{"compound": "Zr5ReOs4", "space_group": "R-3m", "method": "r²SCAN", "volume per atom [Å3/atom]": 17.6}
{"compound": "Sc3Ti4N8", "space_group": "R-3m", "system": "double counting: following, bands: r2scan, kelvin: 600, wavelength: 5000", "method": "r²SCAN+DMFT at 600 K with no U on the anions, paramagnetic, from the conductivity under 0.5 eV", "ħω_p (DMFT, σ(ω) integrated from 0 to 0.5 eV) [eV]": 3.48}
{"compound": "Ba3SnS", "space_group": "Pnma", "method": "r²SCAN", "ρ_calc [g/cc]": 4.44, "E_compound − E_competing phases [meV per atom]": 31, "cohesive energy [eV/atom]": 3.87}
{"compound": "LiZrRhSn", "space_group": "F-43m", "method": "r²SCAN+rVV10", "ρ_calc [g/cc]": 8.02, "E_compound − E_competing phases [meV per atom]": -117, "cohesive energy [eV/atom]": 5.06}